Simulation summary

Calculations on monoclinic TiMoH [Cm, No. 8] with WC yield an electronic density of states near the Fermi level (within about 0.2 eV) of 0.731 states/eV per atom and a mean Fermi speed of 3.545 10⁵ m/s.
Calculations on trigonal InGaNAs [P3m1, No. 156] (+2.4% uniaxial strain along [11-20]) with r²SCAN yield an electronic density of states near the Fermi level (within about 0.2 eV) of 0.112 states/eV per atom.
With r²SCAN, we obtain for cubic PtSi [Pm-3m, No. 221] an electronic density of states near the Fermi level (within about 0.2 eV) of 0.294 states/eV per atom, a mean Fermi speed of 10.70 10⁵ m/s and a relative energy vs. the Pnma polymorph of 558.3 meV/atom.
With GGA-PBEsol, we obtain for YTiSi [P4/nmm] an electronic density of states near the Fermi level (within about 0.2 eV) of 1.072 states/eV per atom.
Calculations on monoclinic ordered NiGe0.25Si0.75 [Pm, No. 6] with SCAN yield an electronic density of states near the Fermi level (within about 0.2 eV) of 0.239 states/eV per atom.
With GGA-PBE, we obtain for Zr2HfN3 [Immm] (on the lattice of Zr2TiN3) an electronic density of states near the Fermi level (within about 0.2 eV) of 0.307 states/eV per atom, a Drude ħω_p (rms average over x, y and z) of 8.392 eV and a mean ρ_0 × λ over crystal directions of 7.075 10⁻¹⁶ Ω m².
Calculations on orthorhombic CSi7 [Amm2, No. 38] with GFN1-xTB (tight binding) yield an electronic density of states near the Fermi level (within about 0.2 eV) of 0.145 states/eV per atom.
Calculations on tetragonal ordered Mg0.2Cd0.8Ag [P4/mmm, No. 123] with GGA-PBE yield an electronic density of states near the Fermi level (within about 0.2 eV) of 0.250 states/eV per atom.
With AM05, we obtain for hexagonal ordered W0.5Mo0.5Sb [P-6m2, No. 187] (+1.6% biaxial strain in the (10-10) plane) an electronic density of states near the Fermi level (within about 0.2 eV) of 0.575 states/eV per atom and a mean Fermi speed of 4.673 10⁵ m/s.
Calculations on rhombohedral PbCdSnTe4 [R3m, No. 160] with GGA-PBE yield an electronic density of states near the Fermi level (within about 0.2 eV) of 0.574 states/eV per atom.
Calculations on trigonal Sn4C3Ge [P3m1, No. 156] (+2% uniaxial strain along [1-100]) with DFT-LDA yield an electronic density of states near the Fermi level (within about 0.2 eV) of 0.197 states/eV per atom.
With r²SCAN, we obtain for trigonal HfNb2CN2 [P-3m1, No. 164] an electronic density of states near the Fermi level (within about 0.2 eV) of 0.345 states/eV per atom.
Calculations on trigonal TiWN2 [P-3m1, No. 164] (at 15 GPa) with GGA-PBE yield an electronic density of states near the Fermi level (within about 0.2 eV) of 0.198 states/eV per atom.
Calculations on β-Zr [Im-3m, No. 229] with GGA-PBE yield an electronic density of states near the Fermi level (within about 0.2 eV) of 1.824 states/eV per atom and a mean Fermi speed of 4.008 10⁵ m/s.
Calculations on Mn5Pt3Ni2 [P4/mmm] with GGA-PBEsol yield an electronic density of states near the Fermi level (within about 0.2 eV) of 0.644 states/eV per atom, a spin polarization around the Fermi energy of -29.83 % and a largest on-site spin moment of 3.720 Bohr magnetons.
Calculations on monoclinic NiCu2Al [P2/m, No. 10] (+1.2% biaxial strain in the (010) plane) with optB88-vdW yield an electronic density of states near the Fermi level (within about 0.2 eV) of 0.435 states/eV per atom, a mean Fermi speed of 5.450 10⁵ m/s, an energy relative to the unstrained structure of 2.310 meV/atom and a half-trace of the in-plane stress tensor (compression negative) of 2.470 GPa.
With GGA-PBE, we obtain for tetragonal TiWCo6 [P4/mmm, No. 123] (+0.75% biaxial strain in the (001) plane) an electronic density of states near the Fermi level (within about 0.2 eV) of 0.975 states/eV per atom, an energy relative to the unstrained structure of 1.478 meV/atom and a half-trace of the in-plane stress tensor (compression negative) of 2.808 GPa.
Calculations on hcp Cu [P63/mmc] with WC yield an electronic density of states near the Fermi level (within about 0.2 eV) of 0.326 states/eV per atom and a mean Fermi speed of 9.562 10⁵ m/s.
Calculations on trigonal ordered TiS1.5Te0.5 [P3m1, No. 156] (-2% biaxial strain in the (0001) plane) with PBE+D3(BJ) yield an electronic density of states near the Fermi level (within about 0.2 eV) of 0.719 states/eV per atom, an energy relative to the unstrained structure of 8.748 meV/atom and a half-trace of the in-plane stress tensor (compression negative) of -3.130 GPa.
Calculations on tetragonal SnCdSe2 [P4/mmm, No. 123] (+2.4% uniaxial strain along [001]) with GGA-PBEsol (remark: doubtful: the differences between the cells may be largely numerical noise or rounding) yield an electronic density of states near the Fermi level (within about 0.2 eV) of 0.213 states/eV per atom.
With revPBE, we obtain for orthorhombic In3Sn [Cmmm, No. 65] (+1.5% biaxial strain in the (010) plane) an electronic density of states near the Fermi level (within about 0.2 eV) of 0.483 states/eV per atom.
With AM05, we obtain for monoclinic ordered Ta0.5Nb1.5CN [C2/m, No. 12] (+4.5% biaxial strain in the (100) plane, other dimensions held) an electronic density of states near the Fermi level (within about 0.2 eV) of 0.392 states/eV per atom, an energy relative to the unstrained structure of 91.96 meV/atom and a half-trace of the in-plane stress tensor (compression negative) of 27.38 GPa.
With r²SCAN, we obtain for Ti3Hf2C2N3 [R3m] (+1.2% biaxial strain in the (0001) plane) an electronic density of states near the Fermi level (within about 0.2 eV) of 0.267 states/eV per atom, an energy relative to the unstrained structure of 5.695 meV/atom and a half-trace of the in-plane stress tensor (compression negative) of 7.055 GPa.
With PBE+rVV10L, we obtain for trigonal HfMo2N3 [P-3m1, No. 164] an electronic density of states near the Fermi level (within about 0.2 eV) of 0.497 states/eV per atom.
With TPSS, we obtain for orthorhombic ordered Hf1.5Zr0.5N [Amm2, No. 38] (+2.4% uniaxial strain along [001]) an electronic density of states near the Fermi level (within about 0.2 eV) of 0.429 states/eV per atom.
Calculations on Cd2PbP2 [P-4m2] (on the lattice of Mg2PbP2) with vdW-DF-cx yield an electronic density of states near the Fermi level (within about 0.2 eV) of 0.443 states/eV per atom.
Calculations on hexagonal RuBNP [P-6m2, No. 187] with DFT-LDA (remark: doubtful: it relaxed to a cell whose proportions differ from the given one's by over 8%) yield an electronic density of states near the Fermi level (within about 0.2 eV) of 0.645 states/eV per atom and a mean Fermi speed of 3.485 10⁵ m/s.
With GGA-PBEsol, we obtain for Ga3NPAs [P3m1] (+1.2% biaxial strain in the (11-20) plane) an electronic density of states near the Fermi level (within about 0.2 eV) of 0.089 states/eV per atom, an energy relative to the unstrained structure of 3.013 meV/atom and a half-trace of the in-plane stress tensor (compression negative) of 2.095 GPa.
With r²SCAN, we obtain for In4P3As [R-3m] (-2.4% biaxial strain in the (10-10) plane, other dimensions held) an electronic density of states near the Fermi level (within about 0.2 eV) of 0.433 states/eV per atom.
With BLYP, we obtain for C15b Laves phase MgCu4Sn (+1.5% uniaxial strain along [110]) (remark: doubtful) an electronic density of states near the Fermi level (within about 0.2 eV) of 0.145 states/eV per atom.
With BLYP, we obtain for CaAu2Si2 [I4/mmm] (on the lattice of LaAu2Si2) an electronic density of states near the Fermi level (within about 0.2 eV) of 0.279 states/eV per atom.
Calculations on tetragonal SrGa4 [I4/mmm, No. 139] with DFT-LDA yield an electronic density of states near the Fermi level (within about 0.2 eV) of 0.204 states/eV per atom.